First-principles data

delta′-LiAl3 in Pm-3m, (111) surface, 4.6 Å film
functional: GGA-PBEsol
vacuum work function: 3.93 eV

bismuth, (11-20) slab, roughly 12 Å in thickness, outermost Bi sites occupied by In
functional: HSE06 hybrid DFT
remark: doubtful: this k-mesh is coarse for a metal
vacuum work function: 3.86 eV